Computed values

Task: estimate the PBEsol + Kubo-Greenwood result for Ag randomly substituted for Ru in RuAl (Pm-3m, cubic) (6% of Ru sites, equivalent to 2.8 per 100 total lattice sites, no thermal vibrations, isotropic average).
Answer: residual resistivity 10.9 μΩ cm and residual resistivity per defect concentration 3.9 μΩ cm per % of sites

Q: What does PBEsol + Kubo-Greenwood give for the amorphous phase of Ru35Mo65 (melt-quenched, static structure) (remark: the same calculation in r2SCAN missed its lab check on glasses; not fully relaxed; a learned potential made the glass)?
A: The residual resistivity is 99.9 μΩ cm.

Task: estimate the PBEsol + Kubo-Greenwood result for randomly located carbon interstitial defects (C_i) in CoSi (P2_13, cubic) (defect-to-lattice-site ratio 12.0:100, initial spin moments aligned parallel, no thermal displacements, directional average, majority and minority spin channels as parallel resistors) (remark: not checked against measurements; spin mixing could raise it; unreliable and perhaps mostly an artifact, as the method gives even the perfect crystal a sizable resistivity; the host has few or slow carriers, so it may be off severalfold; the interstitials may not be on their most stable site; another site could change it twofold or more; the lattice partly rebuilt itself on relaxing; a cell changed shape, which a film might not allow; not fully relaxed).
Answer: residual resistivity 316 μΩ cm and residual resistivity per defect concentration 26 μΩ cm per % of sites

Q: What does LDA + Kubo-Greenwood on PBEsol geometries give for Zn randomly substituted for Ta in Ta (Im-3m, cubic) (concentration of 12.0 per 100 host sites, no thermal vibrations, isotropic average)?
A: The residual resistivity is 55.6 μΩ cm and the residual resistivity per defect concentration is 4.6 μΩ cm per % of sites.